Simulation summary

ordered Ga₀.₅Al₀.₅N (Pmn2₁, no. 31)
functional: PET-OMat-S (machine-learned potential)
ΔE_f: -1.0 eV per atom